Calculated properties

Compound & Space group & System & Functional & Remark & Result \\
\hline
trigonal TiVMo$_2$N$_4$ & P3m1, #156 & tin-for-vanadium substitution, 1 in every 4 substituted & LDA & doubtful: the cells may differ in a second way, such as a distortion that only some of them made, so their differences needn't come from the stated change & density of states within about 0.4 eV of the Fermi energy 0.449 states/eV per atom \\
ScIn2AlN4 & Amm2 & - & r²SCAN & - & lattice constant a 3.396 Å; lattice parameter b 6.872 Å; lattice constant c 9.515 Å \\
tetragonal Ti$_4$CoPd(110) slab & P4/mmm, #123 & slab thickness = 8.5 Å & r2SCAN+rVV10 & doubtful: it includes the strain energy of another functional's geometry & γ$_{surf}$ 2.3 J m⁻² \\
ZnSnO3 & Pnc2 & (010) surface, 11.7 Å film & HISS & - & ionization energy 7.4 eV \\
monoclinic Al$_2$V$_2$O$_7$(001) slab & C2/c, #15 & slab thickness = 14.5 Å & PBEsol & - & maximum local spin moment 1.000 Bohr magnetons \\
rhombohedral Mg$_2$Sc$_3$MnS$_8$ & R$\bar{3}$m, #166 & bismuth-for-magnesium substitution, 1 in every 4 substituted & LDA & - & density of states within about 0.4 eV of the Fermi energy 0.143 states/eV per atom; DOS spin polarization near E$_F$ 87.42 %; net spin magnetic moment per cell 8.999 Bohr magnetons; maximum local spin moment 4.119 Bohr magnetons \\
hexagonal LaPdP & P6$_3$/mmc, #194 & silver-for-palladium substitution, 1 in every 8 substituted & r2SCAN+SOC & doubtful & density of states within about 0.4 eV of the Fermi energy 0.498 states/eV per atom \\
tetragonal Mg$_2$La$_3$Ag & P4/mmm, #123 & - & LDA & - & density of states within about 0.2 eV of the Fermi energy 1.094 states/eV per atom \\
tetragonal Ti$_4$Mo(100) slab & I4/m, #87 & slab thickness = 7.2 Å & HISS & - & density of states within about 0.2 eV of the Fermi energy 0.801 states/eV per atom \\
hexagonal Cr$_4$ZnC$_2$P & P$\bar{6}$m2, #187 & aluminum-for-zinc substitution, 1 in every 4 substituted & HSE12 & - & density of states within about 0.4 eV of the Fermi energy 0.208 states/eV per atom; DOS spin polarization near E$_F$ -15.54 %; net spin magnetic moment per cell 43.31 Bohr magnetons; maximum local spin moment 2.783 Bohr magnetons \\
ordered GaTe$_{0.25}$Se$_{0.25}$S$_{0.5}$ & Pm & two-dimensional crystal, 3 layers & rVV10 & doubtful & electron affinity 4.3 eV \\
orthorhombic TaNbMnB$_4$(010) slab & Imm2, #44 & slab thickness = 8.0 Å & r²SCAN & - & density of states within about 0.2 eV of the Fermi energy 0.373 states/eV per atom; DOS spin polarization near E$_F$ 11.47 %; maximum local spin moment 3.809 Bohr magnetons \\